Calculated properties

Within r2SCAN with the gap of HSE06, with independent particles, trigonal Zn4MgO5 (space group P3m1) is found to have a film k at 633 nm of 0.00 and a n (film, λ = 633 nm) of 1.93.